Calculated properties

At the r²SCAN level, nitrogen at an interstitial site paired with arsenic substituting for silicon (Nᵢ–As_Si) in 4H-SiC (4H polytype, charge 0, C1 symmetry, atom: the defect's N, with 1 C and 3 Si as neighbours) shows a largest wavenumber from the one-atom partial Hessian (rest of the lattice frozen) of 1109 cm-1, an Einstein wavenumber along the intermediate principal axis (all other atoms fixed) of 673 cm-1 and a ν̃_E (softest axis, all other atoms fixed) of 359 cm-1.